First-principles data

DD-PBE0 on HSE06 geometries run on quartz-type GeO2, B substitutional on Ge (B(Ge)), charge +1, spin 1, about C1 symmetry, nucleus: O with 1 B at 1.44 Å and 1 Ge at 1.81 Å, 2.41 Å from the atom with the most spin (remark: a lower, rearranged state exists; the sign means little, as η is near 1) finished: quadrupole coupling eQVzz/h of ¹⁷O = 5.62 MHz
DFT (r2SCAN) run on CuAu-type InGaAs2, C substitutional on As (C(As)), alternating In and Ga (001) planes (real alloy largely random), charge state -1 finished: Bader charge of Ga (mean over 2 atoms 2.0 Å from the defect's centre) = 0.83 e, Bader charge of In (mean over 2 atoms 2.3 Å from the defect's centre) = 0.82 e, Bader charge of As (mean over 4 atoms 3.9 Å from the defect's centre) = -0.70 e, Bader charge of As (mean over 2 atoms 4.0 Å from the defect's centre) = -0.71 e, Bader charge of As (mean over 2 atoms 4.1 Å from the defect's centre) = -0.70 e, Bader charge of As (mean over 3 atoms 4.3 Å from the defect's centre) = -0.71 e
DFT (PBEsol) run on Pt1 Si1 in Pnma, Cl interstitial (Cl(i)) (remark: not checked against measurements; the crystal distorts easily, so it may depend on the cell; a host atom left its site as it relaxed) finished: formation energy relative to that of Cl's most stable site (extreme Pt-rich limit, where a native defect costs no energy) = 3.08 eV, formation energy relative to that of Cl's most stable site (extreme Si-rich limit, where a native defect costs no energy) = 2.63 eV, formation energy relative to that of Cl's most stable site (chemical potentials midway between their two extremes) = 2.60 eV
rev-vdW-DF2 run on adsorbed Ta(NH)Br4 species on the N-terminated (10-11) facet of ε-phase TaN finished: N-H bond length within the adsorbate = 1.03 Å
a collision-limit estimate on r²SCAN-D4//PBE0-D3(BJ) run on the gas-phase reaction SiF(OMe)3 → Si(OMe)3 + F (remark: not checked against measurements) finished: log10 of an upper bound on the high-pressure rate constant in s⁻¹ (200 °C) = -55.8, log10 of an upper bound on the high-pressure rate constant in s⁻¹ (300 °C) = -43.0, log10 of an upper bound on the high-pressure rate constant in s⁻¹ (400 °C) = -34.0
r²SCAN ΔSCF on r²SCAN+rVV10 geometries run on hydroxylated m-HfO2(-111) with terminal and bridging OH coverages of 2.3 and 2.3 nm⁻², N atom (in C9H17HfN2; bonded to 2 C and Hf, and to Hf of the surface; one of 2 alike) of the adsorbed product of the step O-H* + HfCp(NMe2)3 → O-Hf(C5H5)(NMe2)2* + HNMe2, surface concentration Γ = 0.76 nm⁻² (remark: not checked against measurements; the product may have lower forms) finished: core-level N 1s binding-energy shift (relative to N bonded to 2 C and Hf in gaseous HfCp(NMe2)3) = 0.08 eV, initial-state part of the N 1s shift (relative to N bonded to 2 C and Hf in gaseous HfCp(NMe2)3) = 1.15 eV, final-state (screening) part of the N 1s shift (relative to N bonded to 2 C and Hf in gaseous HfCp(NMe2)3) = -1.07 eV
HSE06-D3(BJ)//r²SCAN+rVV10 run on amorphous Al2O3 film surface with an areal OH density of 7.2/nm², inhibitor layer of hexanethiol (bound by HexSH + OH* → C6H13S* + H2O), surface cell area 1.11 nm² (remark: r2SCAN+rVV10 missed its lab check on layers' densities and losses; one patch of a glass that a learned potential made; the slab has a lower form) finished: saturation coverage (until sites run out or further molecules gain over 0.5 eV less than the first) = 4.5 molecules per nm²
RPBE//rev-vdW-DF2 run on H scission step AlH2(N(CH3)2)* → AlH(N(CH3)2)* + H* on the Al/Co termination of CoAl(110) finished: activation barrier from the adsorbed reactant = 0.02 eV, energy of the transition state relative to the gas-phase reactant = -2.85 eV
DFT (r2SCAN) run on P segregating to the (21-31) twin boundary of hexagonal close-packed Ru, solute at its minimum-energy site, area per solute 0.93 nm² finished: shortest P-Ru distance from the solute = 2.19 Å, Bader charge of the P solute = -0.13 e, Voronoi volume of the P solute = 11.7 Å³
transition-state theory on rev-vdW-DF2//r²SCAN+rVV10 run on clean TiN(100), reaction [C2H5O]* + Ru(tmm)(CO)3 → [C2H5O]Ru(tmm)(CO)2* + CO (Ru(tmm)(CO)3 = tricarbonyl(trimethylenemethane)ruthenium) at a full inhibitor layer of ethanol (bound by EtOH → C2H5O* + ½ H2; 6.7 per nm²), less one molecule per cell,, at a gas pressure of 10 Pa, in a 1.78 nm² simulation cell (remark: not checked against measurements; from a constrained structure, not a true saddle; the final products' energy is unknown; with estimated vibrations) finished: log10 of the net rate per site in s⁻¹, ignoring competing reactions (150 °C) = -44.3, log10 of the net rate per site in s⁻¹, ignoring competing reactions (250 °C) = -36.3, log10 of the net rate per site in s⁻¹, ignoring competing reactions (350 °C) = -30.8
DFT (PBEsol) run on cubic (B1) Al0.75Sc0.25N with 18.8% Zn on the cation sublattice and 6.25% compensating vacancies on the N sublattice, 0 GPa, Al27Sc12Zn9N45 quasirandom supercell, single configuration (remark: the same calculation in r2SCAN+rVV10 missed its lab check) finished: energy relative to the wurtzite phase = 33.5 meV per formula unit
transition-state theory on HSE06-D3(BJ)//r²SCAN+rVV10 run on (2×1) phase of Cl-covered Si(001), reaction Ge2H6(g) + Cl* → GeH3* + GeH3Cl(g) (exchange with a surface group; the two bonds swap partners) at a surface Si atom, 2.36 nm² supercell (remark: not checked against measurements) finished: log10 of the rate of crossing the barrier in s⁻¹ (from the gas at 1 Torr, per free site, 400 °C) = -14.5, log10 of the rate of crossing the barrier in s⁻¹ (from the gas at 1 Torr, per free site, 600 °C) = -10.8, log10 of the rate of crossing the barrier in s⁻¹ (from the gas at 1 Torr, per free site, 800 °C) = -8.4, log10 of the rate of crossing the barrier in s⁻¹ (from the gas at 1 Torr, per free site, 1000 °C) = -6.8, log10 of the rate constant of crossing the barrier in s⁻¹ (from the adsorbed state, 400 °C) = -6.2, log10 of the rate constant of crossing the barrier in s⁻¹ (from the adsorbed state, 600 °C) = -2.2
r²SCAN+rVV10 run on tetragonal PbTiO3:Al (Al_Ti at a head-to-tail 90° DW, wall plane (101)), defect charge -1, position (0.5, 0.5, 0.5) in the cell of the nonpolar reference structure, wall area per defect 89 Å² (remark: not checked against measurements; the periodic cell distorts the wall's potential step; uncorrected for its images' field, which can attract the wall; a lower bound) finished: highest overall climb for the wall to pass the defect (easier direction) = 0.145 eV, highest overall climb for the wall to pass the defect (harder direction) = 0.146 eV
hybrid DFT (HSE06) run on Si2N2O on (001) silicon, N atom (bonded to 3 Si at 1.67 to 1.80 Å; 4.6 Å into the amorphous Si2N2O from the interface) in a stack (remark: one small model of the interface) finished: intrinsic-atomic-orbital (IAO) charge of N (ground state) = -1.12 e
optB88-vdW//rev-vdW-DF2 run on step H2O* + I* → HI* + OH* on Al3Ta(110) with Al termination (remark: not checked against measurements) finished: reaction energy (each species adsorbed separately) = 0.47 eV
ωB97M-V/SMD//B3LYP-D4 run on Ge-Ge bond-breaking step in germanium etching by aqueous F⁻ (cluster model GeH(OH)2-GeH3), 3 extra explicit H2O, [etchant] = 1 M, associative pathway (remark: this method missed its lab check; ωB97M-V's barriers for Ge and SiGe are far above those from measured etch rates) finished: gas-phase electronic part of the Gibbs energy barrier at 25 °C = -65.4 kJ/mol, continuum solvation part of the Gibbs energy barrier at 25 °C = 120.9 kJ/mol, zero-point part of the Gibbs energy barrier at 25 °C = -2.0 kJ/mol, thermal enthalpy part of the Gibbs energy barrier at 25 °C = -4.6 kJ/mol, entropic (-TΔS) part of the Gibbs energy barrier at 25 °C = 65.7 kJ/mol
transition-state theory on RPBE//r²SCAN+rVV10 run on clean Si(001)-2×1 whose outermost atomic layer is Ge, reaction Si2H6(g) → Si2H5* + H* (dissociative adsorption) at the two atoms of one dimer (bare Ge and bare Ge), 2.36 nm² supercell (remark: r2SCAN+rVV10 missed its lab check on barriers) finished: log10 of the rate of crossing the barrier in s⁻¹ (from the gas at 1 Torr, per free site, 400 °C) = -4.2, log10 of the rate of crossing the barrier in s⁻¹ (from the gas at 1 Torr, per free site, 600 °C) = -2.8, log10 of the rate of crossing the barrier in s⁻¹ (from the gas at 1 Torr, per free site, 800 °C) = -1.9, log10 of the rate of crossing the barrier in s⁻¹ (from the gas at 1 Torr, per free site, 1000 °C) = -1.2
optB88-vdW//rev-vdW-DF2 run on the reaction Mo(CH2CHCH2)* → Mo(CH2CHCH)* + H* on Mo(110) (remark: this method puts whole depositions too far uphill) finished: reaction energy (each species adsorbed separately) = -0.23 eV
transition-state theory on r²SCAN-D4//PBE0-D3(BJ) run on gas-phase reaction Si(iPr)Cl3 → SiHCl3 + propene (remark: not checked against measurements) finished: log10 of the high-pressure rate constant in s⁻¹ (200 °C) = -23.0, log10 of the high-pressure rate constant in s⁻¹ (300 °C) = -16.7, log10 of the high-pressure rate constant in s⁻¹ (400 °C) = -12.3
DFT-LDA run on Yb-substituted polar orthorhombic ZrO2 with Yb on 18.8% of cation sites and 4.69% of the O sites vacant to compensate it, 0 GPa, Zr26Yb6O61 quasirandom supercell, single configuration (remark: not checked against measurements; the polar phase is strongly distorted) finished: lattice constant a = 5.165 Å, lattice constant b = 5.077 Å, lattice constant c = 5.084 Å
detailed balance with unit sticking on optB88-vdW//rev-vdW-DF2 run on CH2NH_ads on rhodium (111) (remark: the same calculation in rev-vdW-DF2 missed its lab check on binding energies) finished: log10 of the desorption rate constant in s⁻¹ (200 °C) = 0.9, log10 of the desorption rate constant in s⁻¹ (300 °C) = 3.8, log10 of the desorption rate constant in s⁻¹ (400 °C) = 5.8
PBEsol ΔSCF on r²SCAN+rVV10 geometries run on pristine Co(0001), surface Co atom (bonded to 9 Co, and to Si of the adsorbate; 0.1 Å below the adsorbate-free surface's top heavy atom) beside reacted SiCl4 (split into Cl2Si (on Co) and 2 × Cl (on Co)), surface concentration Γ = 1.19 nm⁻² (remark: its lab check passed, but had no case like this; its calibration, in a metal, may not carry over; other products may be lower; about the mean of a spin-split line) finished: core-level Co 2p3/2 binding energy (from the Fermi level, calibrated to one measured line) = 778.35 eV
r²SCAN+rVV10 run on Y_Zr–V_O complex at the 180° (010) domain wall in orthorhombic Pca2_1 ZrO2, tetragonal order retained and polar layers in registry across the DW, defect charge +1, sites (0, 0, 0) and (-0.25, -0.25, 0.25) of the nonpolar reference cell, O site coordination 3, 1 pair/54 Å² of DW, DW propagation by intra-tetrahedral O displacement (remark: not checked against measurements) finished: barrier for the same area of wall without the defect = 0.096 eV
DFT (r2SCAN) run on S1 Zn1 in F-43m, (111) coherent twin boundary, ortho-twin, ε⊥ = −3%, work term at constant σ⊥ included (remark: not checked against measurements) finished: fault energy = 10.6 mJ/m²
DFT (PBEsol) run on YAu2 in I4/mmm, r2SCAN structure finished: ballistic conductance per area (across the (001) plane) = 0.489 ×10¹⁵ S/m², ballistic conductance per area (across the (100) plane) = 0.446 ×10¹⁵ S/m², ballistic conductance per area (across the (110) plane) = 0.459 ×10¹⁵ S/m², ballistic conductance per area (across the (101) plane) = 0.463 ×10¹⁵ S/m², ballistic conductance per area (across the (111) plane) = 0.464 ×10¹⁵ S/m²
ωB97X-D3(BJ) run on gaseous MeSO3H⁺, doublet, cation of: methanesulfonic acid finished: Hirshfeld charge on the CH3 group = 0.32 e, Hirshfeld charge on the S atom = 0.63 e, Hirshfeld charge on the OH group = 0.19 e, Hirshfeld charge on each O atom that bears no H = -0.07 e, Hirshfeld spin population on the CH3 group = 0.00, Hirshfeld spin population on the S atom = 0.01
RPBE//rev-vdW-DF2 run on reaction tmeda* → CH3N(CH3)CH2CHN(CH3)CH3* + H* on Ni(111), tmeda: tetramethylethylenediamine finished: energy of the transition state relative to the gas-phase reactant = 0.98 eV
RPBE//rev-vdW-DF2 run on reaction 9/2 Mo(s) + CH3CH2I(g) → 2 Mo2C(s) + 1/2 MoI2(s) + 5/2 H2(g) (remark: not checked against measurements) finished: electronic reaction energy = -0.24 eV, reaction free energy with each gas at 1 bar (200 °C) = -1.35 eV, reaction free energy with each gas at 1 bar (300 °C) = -1.47 eV, reaction free energy with each gas at 1 bar (400 °C) = -1.61 eV
rev-vdW-DF2//r²SCAN+rVV10 run on fluorinated rutile SnO2(110), with 9.3 F per nm², reaction Sn* + F* + Sn(acac)2(g) → Sn(acac)* + SnF(acac)(g) at a top Sn atom (originally bonded to 5 O and 1 F), 1.29 nm² cell (remark: not checked against measurements; sensitive to the slab's thickness) finished: reaction energy of the ligand's uptake = -0.10 eV
r²SCAN+rVV10 run on one In adatom on free-standing 1L 1H-MoS2 with one substitutional Re (Re_Mo), at the transition state for crossing the sheet finished: distance from the sheet's mid-plane = 1.35 Å, Bader charge of In = 0.97 e, Hirshfeld moment of In = 0.01 μB, net spin moment = 0 μB, shortest In-S distance = 2.24 Å, shortest In-Re distance = 2.48 Å
collision-limit rate theory on ωB97M-V//ωB97X-D3(BJ) run on protolytic elimination of HBr from ScBr3 + HCl to form ScBr2Cl in the gas phase (remark: this method missed its lab check on rates; no saddle was found, and the real rate may be far lower) finished: log10 of an upper bound on the rate constant in cm³ molecule⁻¹ s⁻¹ (100 °C, high-pressure limit) = -9.5, log10 of an upper bound on the rate constant in cm³ molecule⁻¹ s⁻¹ (200 °C, high-pressure limit) = -9.5, log10 of an upper bound on the rate constant in cm³ molecule⁻¹ s⁻¹ (300 °C, high-pressure limit) = -9.4, log10 of an upper bound on the rate constant in cm³ molecule⁻¹ s⁻¹ (400 °C, high-pressure limit) = -9.4
scalar-relativistic PBE0 run on pair of neutral Ti and I atoms in vacuum, lowest state found, impact parameter b = 0, vs. Ecm (remark: not checked against measurements) finished: distance of closest approach (at 1 eV) = 1.961 Å, distance of closest approach (at 3 eV) = 1.874 Å, distance of closest approach (at 10 eV) = 1.691 Å, distance of closest approach (at 30 eV) = 1.452 Å, distance of closest approach (at 100 eV) = 1.146 Å, distance of closest approach (at 300 eV) = 0.870 Å